Calculated properties

L21 Ni₂CuSb (110) surface, 6.3 Å thick film
functional: DFT (PBEsol)
work function: 4.70 eV

Ba₂NiO₄ (001) surface (I4/mmm), 12.9 Å thick film
functional: r2SCAN meta-GGA
work function: 3.14 eV

Ir₂In₃, thin film exposing the (0001) face, approx. thickness 11 Å, Ga instead of the outermost In
functional: v2-sregTM
work function: 4.90 eV

LaAg₂Zn, thin film exposing the (112̄0) face, around 11 Å in thickness, indices relative to the ordered structure's axes, outermost Ag exchanged for Li
functional: HSE06 hybrid DFT
work function: 3.12 eV

CoPt₂Pd (112̄0) surface (R3̄m), 6.8 Å thick film
functional: DFT (PBEsol)
work function: 4.87 eV

AgGe₂As₃ (010) surface (Cc), 18.3 Å thick film
functional: r2SCAN-L
work function: 4.70 eV

Pd2Au3CuSn6 (C2/m), (110) surface, 8.2 Å film
functional: r2SCAN meta-GGA
work function: 4.50 eV

Hf₂SiAsTe₂, neutral Hf_{Te} in a sheet, periodic cell with 54 atoms
functional: TM
remark: doubtful
work function: 4.09 eV